SCAN run on tetragonal ordered Cd0.5Zn0.5Te [P-4m2] finished: enthalpy of formation = -0.47 eV atom⁻¹
DFT (LDA) run on trigonal ScGe2SbTe5 [P3m1] finished: enthalpy of formation = -0.41 eV atom⁻¹
DFT (PBEsol) run on hexagonal TiCuSn [P63mc] finished: enthalpy of formation = -0.28 eV atom⁻¹
DFT (r2SCAN) run on CaHg5 [F-43m] (remark: doubtful: it includes the strain energy of another functional's geometry) finished: enthalpy of formation = -0.17 eV atom⁻¹
PBE+D3(BJ) run on orthorhombic NbZr3Se8 [Pmm2] finished: enthalpy of formation = -1.08 eV atom⁻¹
PET-OMat-S (machine-learned potential) run on monoclinic W2NbSi6 [C2/m] finished: enthalpy of formation = -0.37 eV atom⁻¹
DFT (PBEsol) run on tetragonal Y2AsPO8 [I-42d] finished: enthalpy of formation = -2.54 eV atom⁻¹
DFT (PBEsol) run on Cs2SrSiO4 [P-3m1] finished: enthalpy of formation = -1.48 eV atom⁻¹
PET-MAD-S 1.6 (machine-learned potential) run on cubic Ag2HgGe [F-43m] finished: enthalpy of formation = 0.27 eV atom⁻¹
PBE+U run on hexagonal K6NiO4 [P63mc] finished: enthalpy of formation = -1.27 eV atom⁻¹
r²SCAN+rVV10 run on orthorhombic ordered HgS0.2Se0.6Te0.2 [Imm2] finished: enthalpy of formation = -0.21 eV atom⁻¹
MACE-MPA-0 (machine-learned potential) run on CoNiCuIn [F-43m] finished: enthalpy of formation = 0.16 eV atom⁻¹
DFT (PBEsol) run on monoclinic ordered In0.5Al0.5P0.75As0.25 [Pm] finished: enthalpy of formation = -0.33 eV atom⁻¹
SevenNet-l3i5 (machine-learned potential) run on orthorhombic Ba2SrTi3O9 [Amm2] finished: enthalpy of formation = -3.11 eV atom⁻¹
DFT (PBE) run on orthorhombic Sc3Mn2OsSi3 [Amm2] finished: enthalpy of formation = -0.66 eV atom⁻¹
DFT (PBE) run on cubic Er4Ni7Ga6 [Im-3m] finished: enthalpy of formation = -0.57 eV atom⁻¹
DFT (LDA) run on TiMoSeTe3, ultrathin sheet finished: enthalpy of formation = -0.46 eV atom⁻¹
DFT (r2SCAN) run on CSi2O6 [C2] finished: enthalpy of formation = -2.33 eV atom⁻¹
DFT (LDA) run on Co3SSe2 [P4/nmm] (remark: doubtful) finished: enthalpy of formation = -0.36 eV atom⁻¹
DFT (PBE) run on ZrTiNbN3 [I4mm] finished: enthalpy of formation = -1.47 eV atom⁻¹
optB86b-vdW run on tetragonal SrZnRuO4 [I4mm] (remark: doubtful: it includes the strain energy of another functional's geometry) finished: enthalpy of formation = -1.60 eV atom⁻¹
revPBE run on ScSbSe2Te [R3m] (remark: doubtful: it includes the strain energy of another functional's geometry) finished: enthalpy of formation = -0.84 eV atom⁻¹
r²SCAN+rVV10 run on monoclinic TaWSe4 [P2/m] (remark: doubtful: it includes the strain energy of another functional's geometry) finished: enthalpy of formation = -0.61 eV atom⁻¹
PET-OMat-S (machine-learned potential) run on orthorhombic Ru2B3C [Pmn21] finished: enthalpy of formation = 0.03 eV atom⁻¹
DFT (PBE) run on monoclinic Hf6CN5 [C2/m] finished: enthalpy of formation = -1.66 eV atom⁻¹
DFT (LDA) run on L12 Nb3Si (remark: doubtful: it includes the strain energy of another functional's geometry) finished: enthalpy of formation = -0.26 eV atom⁻¹
DFT (PBEsol) run on orthorhombic ordered GeS0.4Se0.6 [Immm] finished: enthalpy of formation = -0.26 eV atom⁻¹
rSCAN run on β-MoGe2 [I4/mmm] (remark: doubtful: it includes the strain energy of another functional's geometry) finished: enthalpy of formation = -0.12 eV atom⁻¹
DFT (r2SCAN) run on ordered SnSe0.5Te1.5, ultrathin sheet (remark: doubtful: it includes the strain energy of another functional's geometry) finished: enthalpy of formation = -0.11 eV atom⁻¹
DFT (r2SCAN) run on tetragonal VZrC2 [P4/mmm] finished: enthalpy of formation = -0.59 eV atom⁻¹
DFT (PBEsol) run on hexagonal Sc2CuSiN4 [P-6m2] finished: enthalpy of formation = -0.83 eV atom⁻¹
r²SCAN+rVV10 run on TaWS4 [P2/m] (remark: doubtful: it includes the strain energy of another functional's geometry) finished: enthalpy of formation = -0.94 eV atom⁻¹